Computed values

Within PET-MAD (a learned potential), Ge hopping along Si¹⁺-O-Si³⁺ at a Si(110)/SiO2 interface, model D (across 25: Si-O-Si 152°) at -4.0% strain is found to have a defect formation energy relative to the atom in c-Si of 3.00 eV and an E_m of 1.71 eV.
Within HSE06 (VASP, on a learned potential's structure), B hopping along Si³⁺-O-Ge(for Si⁴⁺) at a Si(110)/SiO2 interface, model E (across 2: Si-O-Si 121°) is found to have a defect formation energy relative to the atom in c-Si of 3.18 eV and a hop reaction energy (E_FS − E_IS) of -1.24 eV.
Within PET-MAD (a learned potential), N hopping along Si⁰-Si¹⁺-S(for O) at a Si(111)/SiO2 interface, model A (entry 19: Si-Si 2.30 Å, Si-O-Si 135°) is found to have a defect formation energy relative to the atom in c-Si of -1.73 eV and an E_m of 2.82 eV.
the Si jump around site 21 (Si-O-Si bond angles of 140° and 120°) along O-Si⁴⁺-O in Si(111)/SiO₂ interface model A was studied in PET-MAD (a learned potential), where its defect formation energy relative to the atom in c-Si equals 4.98 eV and its hop reaction energy (E_FS − E_IS) equals -1.91 eV.
Within HSE06, the Si⁰–Ge–CH₂ hop of germanium, with Ge in place of Si³⁺ and CH₂ in place of oxygen, in model G of the interface between (110) silicon and SiO₂ (entry path 7, Si–Si bond length 2.42 Å, Si–O–Si bond angle 128°) subjected to +4.0% strain is found to have a defect formation energy relative to the atom in c-Si of 1.91 eV and a hop reaction energy (E_FS − E_IS) of 0.0111 eV.
Within r²SCAN (CP2K, relaxed), C hopping along Si²⁺-O-Si⁴⁺ at a rough Si(001)/SiO2 interface (across 26: Si-O-Si 159°) is found to have a defect formation energy relative to the atom in c-Si of 3.70 eV, a hop reaction energy (E_FS − E_IS) of 0.417 eV and an E_m of 0.417 eV.
Within HSE06, Sb migration along the Si⁰-Si²⁺-O path at the Si(110)/SiO₂ interface (model C, entry 46, Si-Si bond length 2.36 Å, Si-O-Si bond angle 141°) is found to have a defect formation energy relative to the atom in c-Si of 3.91 eV, a hop reaction energy (E_FS − E_IS) of -1.05 eV and an E_m of 0.617 eV.
Si hopping along Sn(for Si²⁺)-O-Si⁴⁺ at a Si(001)/SiO2 interface, model A (across 17: Si-O-Si 144°) was studied in HSE06 (VASP, on a learned potential's structure, mesh: 2), where its defect formation energy relative to the atom in c-Si equals 1.58 eV and its hop reaction energy (E_FS − E_IS) equals 1.85 eV.